At the BEEF-vdW level, FGaK$_2$O$_2$ (space group P$\bar{3}$m1) (remark: doubtful) shows a harmonic average of the effective mass of holes over crystal directions of 5.357 mₑ.